DFT-r2SCAN gives Ba$_3$Fe$_2$O$_5$Br$_2$ (I4/mmm) an in-plane strain for the best match to the Fe(001) substrate without symmetry breaking of 0.1 %, a minimum matching area on Fe(001) within 2% lattice mismatch of 16 Å², a misfit strain for the best simple symmetry-preserving match to Fe(001) of 0.1 % and an epitaxial strain on Fe(001) (best simple match) of 0.1 %.

DFT-r2SCAN gives Co$_2$MnSe$_3$ (I$\bar{4}$m2) an in-plane strain for the best match to the Fe(001) substrate without symmetry breaking of 2.2 %, a minimum matching area on Fe(001) within 2% lattice mismatch of 123 Å², a misfit strain for the best simple symmetry-preserving match to Fe(001) of 2.2 % and an epitaxial strain on Fe(001) (best simple match) of 2.2 %.

DFT-r2SCAN gives RbCoO2 (I-42d) an in-plane strain for the best match to the Fe(001) substrate without symmetry breaking of 3.1 %, a minimum matching area on Fe(001) within 2% lattice mismatch of 131 Å², a misfit strain for the best simple symmetry-preserving match to Fe(001) of 3.1 % and an epitaxial strain on Fe(001) (best simple match) of 3.1 %.

r²SCAN+U gives RbFe$_2$F$_6$ (P4$_2$/mmc) an in-plane strain for the best match to the Fe(001) substrate without symmetry breaking of 0.5 %.

DFT-r2SCAN predicts that MnPdTe (F-43m) has an in-plane strain for the best match to the Fe(001) substrate without symmetry breaking of 9.3 %, a minimum matching area on Fe(001) within 2% lattice mismatch of 41 Å² and an epitaxial strain on Fe(001) (best simple match) of 9.3 %.

DFT-r2SCAN gives chromium monoxide (CrO) (P4$_2$/mmc) an in-plane strain for the best match to the Fe(001) substrate without symmetry breaking of 2.6 %, a minimum matching area on Fe(001) within 2% lattice mismatch of 131 Å², a misfit strain for the best simple symmetry-preserving match to Fe(001) of 2.6 % and an epitaxial strain on Fe(001) (best simple match) of 2.6 %.

r²SCAN+U gives Fe2Sc3F15 (P4/mmm) an in-plane strain for the best match to the Fe(001) substrate without symmetry breaking of 2.2 %.

DFT-r2SCAN predicts that CuNi3O4 (Pm-3m) has an in-plane strain for the best match to the Fe(001) substrate without symmetry breaking of 2.8 %, a minimum matching area on Fe(001) within 2% lattice mismatch of 140 Å², a misfit strain for the best simple symmetry-preserving match to Fe(001) of 2.8 % and an epitaxial strain on Fe(001) (best simple match) of 2.8 %.

DFT-r2SCAN predicts that LaMnSiF (P4/mmm) has an in-plane strain for the best match to the Fe(001) substrate without symmetry breaking of 1.4 %, a minimum matching area on Fe(001) within 2% lattice mismatch of 16 Å², a misfit strain for the best simple symmetry-preserving match to Fe(001) of 1.4 % and an epitaxial strain on Fe(001) (best simple match) of 1.4 %.